α-cristobalite SiO2(101) surface with 4.9 single silanol groups per nm², band of the Si-O stretch of O bonded to Hf and Si (mixed with the Hf-O stretch of O bonded to Hf and Si; one mode per cell) at the reacting site after the step O-HfI3* + H2S → O-HfI2(SH)* + HI (earlier: HfI4 binds at O-H and loses I as HI), 1.6 nm² cell by rev-vdW-DF2 (remark: the product may have lower forms) → mean internuclear distance r of the bonds taking part in the stretch 1.630 angstrom
β-Si3N4(0001) with 6.0 NH2/nm² and 6.0 NH/nm², band of the Mo-C stretch of C bonded to Mo and O (mixed with the torsion of NH2 bonded to Si; the lower in wavenumber of 2 such; one mode per cell) at the reacting site after the step Mo(CO)6 → Mo(CO)5* + CO, 1.5 nm² cell by PBEsol (remark: the product may have lower forms) → mean internuclear distance r of the bonds taking part in the stretch 2.014 angstrom
hydroxylated (-111) surface of monoclinic HfO2 with 2.3 terminal OH/nm² and 2.3 bridging OH/nm², band of the symmetric C-H stretch of CH3 bonded to C (one mode per cell) at the reacting site after the step O-H* + AlEt3 → O-AlEt2* + C2H6, 1.3 nm² cell by r2SCAN+rVV10 (remark: the product may have lower forms) → mean internuclear distance r of the bonds taking part in the stretch 1.098 angstrom, bond-parallel Cartesian force constant k_∥ between the two bonded atoms 28.1 eV/Å²
clean Ru(0001) surface, band of the C-C stretch of CH bonded to two C and Ru (mixed with the bend of CH bonded to two C and Ru; the 2nd highest in wavenumber of 5 such; 2 modes per cell) at the reacting site after the step RuCp2 → Ru(C5H5)* + C5H5*, 1.0 nm² cell by rev-vdW-DF2 (remark: the product may have lower forms) → mean internuclear distance r of the bonds taking part in the stretch 1.460 angstrom
otherwise H-covered Ge(001)-2×1, band of the symmetric Ge-H stretch of GeH3 bonded to Ge (2 modes per cell) at the reacting site after the step Ge2H6(g) → GeH3* + GeH3* (at the two atoms of one dimer (bare Ge and bare Ge)), 2.6 nm² cell by PBEsol (remark: the product may have lower forms) → mean internuclear distance r of the bonds taking part in the stretch 1.537 angstrom
OH-terminated amorphous InGaZnO4 (6.9 OH nm⁻²), band of the Ga-O stretch of O bonded to Al, Ga and In (mixed with the Al-O stretch of O bonded to Al, Ga and In; skeletal bend at In bonded to five O; one mode per cell) at the reacting site before the step O-H* + O-AlMe2* → (O)2AlMe* + CH4 (earlier: AlMe3 monomer binds at O-H and loses Me as CH4), 1.2 nm² cell by r2SCAN+rVV10 (remark: one small patch, and a learned potential made the glass) → mean internuclear distance r of the bonds taking part in the stretch 1.817 angstrom
clean, 2×1-reconstructed (001) face of silicon, band of the antisymmetric Si-Cl stretch of Cl bonded to Si (2 modes per cell) at the reacting site after the step SiHCl3(g) → SiCl3* + H* (at the two atoms of one dimer (bare Si and bare Ge)), 2.4 nm² cell by rev-vdW-DF2 (remark: the product may have lower forms) → mean internuclear distance r of the bonds taking part in the stretch 2.066 angstrom
hydroxylated α-Al2O3(0001) (15.3 bridging OH/nm²), band of the O-H stretch of weakly hydrogen-bonded OH bonded to two Al (the highest in wavenumber of 3 such; 2 modes per cell) at the reacting site after the step Ru(dmbd)(CO)3 → Ru(dmbd)(CO)2* + CO (dmbd = 2,3-dimethylbutadiene), 1.4 nm² cell by PBEsol (remark: the product may have lower forms) → mean internuclear distance r of the bonds taking part in the stretch 0.969 angstrom